Simulation summary

GGA-PBEsol gives Hf2TiRu6Fe3C3 in C2/m a N(E) within ~0.4 eV of EF of 0.498 states/eV per atom and an E_mix (ref. HfRu2FeC and TiRu2FeC, both P4/mmm) of 2.795 meV atom⁻¹.
GGA-PBEsol predicts that a neutral calcium vacancy defect (Vac_Ca) in CaZn4Al2 in I4/mmm (28 atoms/cell) has a N(E) within ~0.4 eV of EF of 0.340 states/eV per atom.
HSE predicts that titanium incorporated on the copper sublattice (Ti_Cu) in AuCu I (sublattice concentration 1/16) has a N(E) within ~0.4 eV of EF of 0.260 states/eV per atom.
r²SCAN predicts that silicon incorporated on the gallium sublattice (Si_Ga) in MnRuFeGa in R3m (sublattice concentration 1/8) has a N(E) within ~0.4 eV of EF of 0.728 states/eV per atom, an electron spin polarization in an energy window around EF of -2.16 %, a total magnetic moment per cell of 0.129 Bohr magnetons and a maximum atom-resolved spin moment of 3.438 Bohr magnetons.
r²SCAN+D3(BJ) gives Nb8V2Mo in C2/m a N(E) within ~0.4 eV of EF of 1.225 states/eV per atom.
HSE predicts that titanium incorporated on the hafnium sublattice (Ti_Hf) (site 2 of 2) in BaHf3N4 in P63/mmc (sublattice concentration 1/18) has a N(E) within ~0.4 eV of EF of 0.225 states/eV per atom.
GGA-PBEsol predicts that Cu2InO4 in I41/a has a N(E) within ~0.4 eV of EF of 0.460 states/eV per atom, an electron spin polarization in an energy window around EF of 10.35 % and a maximum atom-resolved spin moment of 0.099 Bohr magnetons.
HSE gives niobium incorporated on the tantalum sublattice (Nb_Ta) (site 1 of 4) in Ta15W in Pm-3m (sublattice concentration 1/30) a N(E) within ~0.4 eV of EF of 1.042 states/eV per atom.